| compound | space group | case | theory | remark | plasma energy of the conductivity under 0.5 eV by DMFT [eV] |
|---|---|---|---|---|---|
| manganese cobalt germanide Mn3Co4Ge6 | Cmm2 | - | r²SCAN+DMFT at 600 K with a fixed double counting, paramagnetic, from the conductivity under 0.5 eV | - | 3.74 |
| FeMnNS | Pna21 | double counting: fixed, bands: r2scan, kelvin: 600, wavelength: 5000 | r²SCAN+DMFT at 600 K with no U on the anions and a fixed double counting, paramagnetic, from the conductivity under 0.5 eV | as a metal, which may be false | 3.64 |
| Sc-Fe-Cu compound Sc2FeCu | Fm-3m | double counting: fixed, bands: r2scan, kelvin: 600, wavelength: 5000 | r²SCAN+DMFT at 600 K with a fixed double counting, paramagnetic, from the conductivity under 0.5 eV | - | 4.58 |
| potassium thallium cobalt telluride K2TlCo8Te8 | P4/mmm | double counting: fixed, bands: r2scan, kelvin: 600, wavelength: 5000 | r²SCAN+DMFT at 600 K with no U on the anions and a fixed double counting, paramagnetic, from the conductivity under 0.5 eV | - | 2.73 |
| chromium molybdenum oxide CrMoO3 | R-3 | double counting: following, bands: r2scan, kelvin: 600, wavelength: 633 | r²SCAN+DMFT at 600 K with no U on the anions, paramagnetic, from the conductivity under 0.5 eV | as a metal, which may be false | 1.55 |
| VO | C2/m | - | r²SCAN+DMFT at 600 K with no U on the anions, paramagnetic, from the conductivity under 0.5 eV | - | 3.02 |
| NiVO3 | P-1 | double counting: following, bands: r2scan, kelvin: 600, wavelength: 633 | r²SCAN+DMFT at 600 K with no U on the anions, paramagnetic, from the conductivity under 0.5 eV | as a metal, which may be false | 1.56 |
| lithium iron arsenide (LiFeAs) | P4/nmm | double counting: fixed, bands: r2scan, kelvin: 600, wavelength: 5000 | r²SCAN+DMFT at 600 K with no U on the anions and a fixed double counting, paramagnetic, from the conductivity under 0.5 eV | - | 2.50 |
| Mn5Zn6Ge3N14 | R3 | j: 0.85, double counting: fixed, bands: r2scan, kelvin: 600, wavelength: 5000 | r²SCAN+DMFT at 600 K with J = 0.85 eV, no U on the anions and a fixed double counting, paramagnetic, from the conductivity under 0.5 eV | - | 2.22 |
| manganese iron arsenide Mn5FeAs4 | C2/m | double counting: fixed, bands: r2scan, kelvin: 600, wavelength: 5000 | r²SCAN+DMFT at 600 K with no U on the anions and a fixed double counting, paramagnetic, from the conductivity under 0.5 eV | - | 3.21 |
| copper nickel oxide CuNi2O4 | Fd-3m | - | r²SCAN+DMFT at 600 K with no U on the anions, paramagnetic, from the conductivity under 0.5 eV | - | 2.88 |
| Fe-Pd compound FePd4 | I4/m | - | r²SCAN+DMFT at 600 K with a fixed double counting, paramagnetic, from the conductivity under 0.5 eV | - | 5.09 |
| iron nickel silicide Fe5Ni4Si18 | I4/mmm | double counting: fixed, bands: r2scan, kelvin: 600, wavelength: 5000 | r²SCAN+DMFT at 600 K with a fixed double counting, paramagnetic, from the conductivity under 0.5 eV | - | 5.58 |
| KFe2As2 | I4/mmm | double counting: fixed, bands: r2scan, kelvin: 600, wavelength: 5000 | r²SCAN+DMFT at 600 K with no U on the anions and a fixed double counting, paramagnetic, from the conductivity under 0.5 eV | as a metal, which may be false | 2.40 |
| iron nickel silicide FeNiSi2 | P21 | double counting: fixed, bands: r2scan, kelvin: 600, wavelength: 5000 | r²SCAN+DMFT at 600 K with a fixed double counting, paramagnetic, from the conductivity under 0.5 eV | - | 1.78 |
| La-Mn compound LaMn | Pm-3m | double counting: following, bands: r2scan, kelvin: 600, wavelength: 5000 | r²SCAN+DMFT at 600 K, paramagnetic, from the conductivity under 0.5 eV | - | 3.84 |
| titanium sesquioxide (Ti2O3) | C2/c | u: 10.0, double counting: following, bands: r2scan, kelvin: 600, wavelength: 633 | r²SCAN+DMFT at 600 K with U = 10 eV and no U on the anions, paramagnetic, from the conductivity under 0.5 eV | as a metal, which may be false | 2.69 |
| Ga2Fe9Ge3Te8 | P-6m2 | double counting: fixed, bands: r2scan, kelvin: 600, wavelength: 5000 | r²SCAN+DMFT at 600 K with no U on the anions and a fixed double counting, paramagnetic, from the conductivity under 0.5 eV | - | 2.49 |
| titanium niobium nitride TiNb3N4 | Pm-3m | - | r²SCAN+DMFT at 600 K with no U on the anions, paramagnetic, from the conductivity under 0.5 eV | - | 9.09 |
| lithium iron silicide LiFeSi2 | Fm-3m | double counting: fixed, bands: r2scan, kelvin: 600, wavelength: 5000 | r²SCAN+DMFT at 600 K with a fixed double counting, paramagnetic, from the conductivity under 0.5 eV | - | 5.08 |
| lanthanum molybdenum oxide LaMoO3 | Cmcm | - | r²SCAN+DMFT at 600 K with no U on the anions, paramagnetic, from the conductivity under 0.5 eV | as a metal, which may be false | 0.78 |